formula  system  theory  remark  ¹⁷O C_Q [MHz]  η (EFG)
amorphous InGaZnO4 of low density (5.53 g/cm³)  O atom (bonded to 2 Ga and 1 Zn; 3.60 Å from the defect) at an O vacancy (charge 0; the missing O was bonded to 1 Ga and 2 Zn; nearest metals Zn at 1.7 Å, Ga at 1.9 Å, Zn at 2.5 Å, Zn at 3.3 Å and Ga at 3.8 Å)  r2SCAN meta-GGA  such values missed their lab check; a learned potential made the glass; it may ionize in a larger cell  4.98  0.25